Simulation summary

compound & case & theory & remark & result \\
\hline
AlMe2Cl adsorbed on bare amorphous HfO2 & intact molecule, surface coverage 0.84 nm^-2 & HSE06-D3//r²SCAN+rVV10 & not checked against measurements; one small patch, and a learned potential made the glass & adsorption energy (against half a free [AlMe2Cl]2 molecule) -2.71 eV \\
Co(0001) with adsorbed AlCl₃ and no other surface species or termination layer & intact molecule, surface coverage 1.19 nm^-2 & vdW-DF2 & the same calculation in r2SCAN+rVV10 missed its lab check; at best metastable, as a reacted form is lower in r2SCAN+rVV10 & adsorption energy (against half a free Al2Cl6 molecule) -0.50 eV \\
dimethylaluminium chloride adsorbed on Si(100)-(2×1) terminated by one H on each dimer atom & intact molecule, surface coverage 0.85 nm^-2 & ωB97M-V//r²SCAN+rVV10 & not checked against measurements & adsorption energy (against half a free [AlMe2Cl]2 molecule) 0.03 eV \\
AlCl3 adsorbed on hydroxylated MgO(111), with 13.1 bridging OH per nm² & intact molecule, surface coverage 1.09 nm^-2 & rev-vdW-DF2//r²SCAN+rVV10 & not checked against measurements & adsorption energy (against half a free Al2Cl6 molecule) -2.05 eV \\
F* on Al/Sc-terminated Al₃Sc(111) & lowest-energy site at a coverage of 1.1 F/nm² & r²SCAN+rVV10 on rescaled rev-vdW-DF2 geometries & the same calculation in rev-vdW-DF2 missed its lab check on pure metals & adsorption energy (F taken from gaseous HF minus ½ H2, negative if exothermic) -1.93 eV \\
unpassivated clean GaN(101̄0) surface & reaction GaH(g) → GaH* (adsorption of a growth species), 1.32 nm² supercell & ωB97M-V//r²SCAN+rVV10 & not checked against measurements & adsorption energy (negative if bound) -2.39 eV \\
AlMe2Cl adsorbed on 4H-SiC(0001), with one OH on each top Si atom & intact molecule, surface coverage 1.02 nm^-2 & r²SCAN+rVV10 & not checked against measurements; an idealized termination & adsorption energy (against half a free [AlMe2Cl]2 molecule) -0.31 eV \\
clean RuAl(110) with adsorbed BH₃ & intact molecule, surface coverage 1.00 nm^-2 & rev-vdW-DF2 & the same calculation in r2SCAN+rVV10 missed its lab check; partly dissociated, with a bond stretched by over 18% & adsorption energy (against half a free B2H6 molecule) -1.64 eV \\
one Ar atom on free-standing monolayer h-BN with a triangular nine-atom hole (six B and three N) whose 9 rim atoms each carry one H & - & rev-vdW-DF2 on r²SCAN+rVV10 geometries & r2SCAN+rVV10 missed its lab check on the few such cases measured & adsorption energy (in its physisorption well, negative if bound) -0.118 eV \\
AlMe3 adsorbed on bare monoclinic WO3(001) & coverage 0.92 per nm², intact & RPBE-D3//r²SCAN+rVV10 & not checked against measurements; the gap nearly closes, so it's sensitive to the cell and method; at best metastable, as a reacted form is lower in r2SCAN+rVV10 & adsorption energy (against half a free Al2Me6 molecule) -0.46 eV \\
one HF molecule on free-standing graphene with a divacancy & - & rev-vdW-DF2 on r²SCAN+rVV10 geometries & r2SCAN+rVV10 missed its lab check on the few such cases measured; the molecule can also react with the sheet & adsorption energy (in its physisorption well, negative if bound) -0.172 eV \\
chlorine atom adsorbed on the Al termination of Al₃Ta(110) & lowest-energy site at a coverage of 1.4 Cl/nm² & BEEF-vdW on rescaled rev-vdW-DF2 geometries & the same calculation in rev-vdW-DF2 missed its lab check on pure metals & adsorption energy (Cl taken from gaseous HCl minus ½ H2, negative if exothermic) -1.53 eV \\
one Xe atom on free-standing graphene with a ten-atom hole (two fused rings) whose 8 rim atoms each carry one H & - & RPBE-D3(0) on r²SCAN+rVV10 geometries & r2SCAN+rVV10 missed its lab check on the few such cases measured & adsorption energy (in its physisorption well, negative if bound) -0.176 eV \\
atomic O on the Si-terminated C54-TiSi2(111) surface & axes a < b < c, 1.5 O atoms/nm², most stable site & r²SCAN+rVV10 on rescaled rev-vdW-DF2 geometries & the same calculation in rev-vdW-DF2 missed its lab check on pure metals; the clean surface is partly reconstructed & adsorption energy (O taken from gaseous H2O minus H2, negative if exothermic) -1.17 eV \\
AlMe2Cl adsorbed on Ge(100)-(2×1), with one H on each dimer atom & coverage 0.78 per nm², intact & ωB97M-V//r²SCAN+rVV10 & not checked against measurements & adsorption energy (against half a free [AlMe2Cl]2 molecule) -0.04 eV \\
AlMe3 adsorbed on chlorinated rutile TiO2(110), with 2.6 terminal Cl and 2.6 bridging Cl per nm² & intact molecule, surface coverage 0.87 nm^-2 & rev-vdW-DF2//r²SCAN+rVV10 & not checked against measurements; depends on the slab's thickness; at best metastable, as a reacted form is lower in r2SCAN+rVV10 & adsorption energy (against half a free Al2Me6 molecule) -0.49 eV \\